- USi3 (space group Pm-3m): optPBE-vdW N(E) within ~0.4 eV of EF 0.909 states/eV per atom
- Ni3PtCoFe3 (space group Fmmm), neutral Pt-site vacancy, 32 atoms per supercell: HSEsol N(E) within ~0.4 eV of EF 0.299 states/eV per atom, spin polarisation near the Fermi level -34.68 %, M_tot per cell 55.45 Bohr magnetons, max. atomic spin moment ms 3.369 Bohr magnetons
- Ni3ZnMg4O8 (space group P-6m2): HSE06 atomic volume 11 Å^3/atom
- orthorhombic CuGeO3, vanadium substituting for Ge, 1 out of 8: r2SCAN+D3(BJ) (remark: not the ground state) M_tot per cell 7 Bohr magnetons, max. atomic spin moment ms 0.710 Bohr magnetons